formula & symmetry & functional & result \\
\hline
W$_{2}$Rh & I4/mmm & r2SCAN & ε$_{2}$ at 0.5 eV excluding the intraband (Drude) term 27; ε$_{2}$ at 0.75 eV excluding the intraband (Drude) term 32; ε$_{2}$ at 1 eV excluding the intraband (Drude) term 38; ε$_{2}$ at 1.25 eV excluding the intraband (Drude) term 41; ε$_{2}$ at 1.5 eV excluding the intraband (Drude) term 55; ε$_{2}$ at 2 eV excluding the intraband (Drude) term 33 \\
NbVMo & Imma & r2SCAN & Nb 4d partial density of states at the Fermi level per eV per Nb atom 0.35; V 3d partial density of states at the Fermi level per eV per V atom 0.59; Mo 4d partial density of states at the Fermi level per eV per Mo atom 0.30 \\
Co$_{2}$Sc$_{2}$O$_{7}$ & I4$_{1}$/a & r2SCAN+U & EFG tensor eigenvalue V$_{zz}$ for Co 13.7 ×10²¹ V/m²; (V$_{xx}$ − V$_{yy}$)/V$_{zz}$ at the Co site 0.97; magnitude of C$_{Q}$(Co) 139 MHz; Co NQR frequency ν$_{NQR}$ (highest line) 26.9 MHz; EFG tensor eigenvalue V$_{zz}$ for Sc -5.11 ×10²¹ V/m²; (V$_{xx}$ − V$_{yy}$)/V$_{zz}$ at the Sc site 0.24 \\
PbTiO$_{3}$ & C2/c & r2SCAN & energy offset between the first and second valence bands 0.00 eV \\
ZrGa & I4$_{1}$/amd & r2SCAN & average Bader charge of Zr 1.35 e; average Bader charge of Ga -1.35 e \\
AgIn$_{4}$SnS$_{8}$ & R3m & r2SCAN & ε$_{2}$ at 3 eV excluding the intraband (Drude) term 3.4; ε$_{2}$ at 5 eV excluding the intraband (Drude) term 10 \\
Ca$_{3}$NiAl$_{3}$Si$_{2}$ & P-62m & r2SCAN & DOS(E$_{F}$) 0.35 per eV per atom \\
SrCa2SbO6 & P1 & r2SCAN & elastic modulus c$_{11}$ 165 GPa; elastic modulus c$_{12}$ 91.5 GPa; elastic modulus c$_{13}$ 71.7 GPa; elastic modulus c$_{22}$ 190 GPa; elastic modulus c$_{23}$ 65.1 GPa; elastic modulus c$_{33}$ 131 GPa \\